Calculated properties

gas-phase reaction SiMe3(NHtBu) → SiMe3(NH2) + Me2C=CH2 by ωB97M-V//PBE0-D3(BJ) (remark: not checked against measurements) -> molar enthalpy of reaction, Δ_rH_m, at 298 K 60.7 kJ/mol, Gibbs free energy of reaction at 298 K and 1 bar 5 kJ/mol, Gibbs free energy of reaction at 500 K and 1 bar -35 kJ/mol, Gibbs free energy of reaction at 700 K and 1 bar -75 kJ/mol
gaseous BFI2, name: fluorodiiodoborane by ωB97X-D3(BJ) -> zero-point energy 0.203 eV
Si (Fd-3m, cubic), lattice Si atom given an initial recoil energy, E_PKA = 17.2 eV, one run, T = 0 K, 144 atoms, CN = 4 (Si), initial velocity along [1 -0.62 0.12], 43° off the PKA→bonded neighbor vector, impact parameter b = 1.0 Å to Si 3.7 Å ahead by HSE06 on r2SCAN geometries (remark: not checked against measurements) -> trajectory's peak potential energy above that of the defect-free crystal 15.37 eV
SnF4 (001), reaction Sn(PMe3)* + PMe3(g) → Sn(PMe3)2* at a top Sn atom (originally bonded to 6 F), 1.65 nm² supercell by ωB97M-V//r2SCAN+rVV10 (remark: not checked against measurements; a state may be metastable) -> ΔE_uptake of the ligand 0.30 eV
GaN:B (2.08 cat%), layered hexagonal structure with the layers fixed flat, zero external stress, random alloy modelled by one Ga47BN48 SQS by r2SCAN (remark: the same calculation in HSE06 missed its lab check) -> computed energy band gap (counting any defect levels) 1.98 eV
the gas-phase dissociation SiOF(OH) → SiO(OH) + F by r2SCAN-D4//ωB97X-D3(BJ) (remark: not checked against measurements) -> bond dissociation energy D_0 6.17 eV
gaseous GeCl(NH2), name: amidochlorogermanium by ωB97X-D3(BJ) -> q_Hirshfeld(Ge) 0.31 e, q_Hirshfeld(Cl) -0.23 e, stockholder (Hirshfeld) charge on the amido ligand -0.08 e
freestanding (101)-oriented tetragonal ZrO2 (P42/nmc) thin film with a thickness of 5 cation layers, indices for (a, b, c) = (3.6, 3.6, 5.2) Å, 4 HF(ads) per 45 Å² on each side by r2SCAN+rVV10 (remark: not checked against measurements) -> surface energy γ (mean of both faces, relative to the crystal and free HF at 0 K) -0.93 J/m2, relative energy (references: bulk monoclinic P21/c and free HF, 0 K) -204.2 meV per cation, parent bulk phase energy with the monoclinic (P21/c) bulk set to zero 60.9 meV per cation, adsorption energy per HF relative to the bare film (negative if favorable) -1.699 eV